When CaCu3Ir4O12 (Im-3, No. 204) is calculated with DFT (r2SCAN), the shear modulus G is 77.5 GPa, the tensile modulus is 210 GPa, the Poisson coefficient is 0.36, the mass density is 9.54 g/cc, the modulus of hydrostatic compression is 242 GPa and the universal anisotropy index A^U is 0.31.

We ran DFT (r2SCAN) on Pd5Cu2Te (I4/mmm) and found that its per-atom electron population of the occupied Te(5p) states is 3.9 and its centre of gravity of the occupied Te 5p states with respect to the Fermi energy is -5.62 eV.